When ReRuP (Pnma) is calculated with time-dependent r²SCAN, the main peak of electron energy loss by TDDFT is 27.1 eV. When Nd3CaTe4 (No. 139) is calculated with time-dependent r²SCAN, the main peak of electron energy loss by TDDFT is 15.3 eV. We ran time-dependent r²SCAN on LiSi11B6 (No. 53) and found that its main peak of electron energy loss by TDDFT is 17.8 eV. We ran time-dependent r²SCAN on rutile ruthenia and found that its main peak of electron energy loss by TDDFT is 31.5 eV. We ran time-dependent r²SCAN on NbHfC2 (No. 166) and found that its main peak of electron energy loss by TDDFT is 23.4 eV. When Al5LiS8 (No. 119) is calculated with time-dependent r²SCAN, the main peak of electron energy loss by TDDFT is 18.3 eV. When SnCrTlS4 (No. 6) is calculated with time-dependent r²SCAN, the main peak of electron energy loss by TDDFT is 18.7 eV. When IrRe3W4 (No. 229) is calculated with time-dependent r²SCAN, the main peak of electron energy loss by TDDFT is 27.2 eV. When IrMgSr3O6 (No. 167) is calculated with time-dependent r²SCAN, the main peak of electron energy loss by TDDFT is 32.5 eV. We ran time-dependent r²SCAN on Sr2Ir2O7 (Fd-3m) and found that its main peak of electron energy loss by TDDFT is 32.7 eV. When boron nitride (No. 216) is calculated with time-dependent r²SCAN, the main peak of electron energy loss by TDDFT is 32.5 eV. When Si26C27P (No. 216) is calculated with time-dependent r²SCAN, the main peak of electron energy loss by TDDFT is 22.6 eV.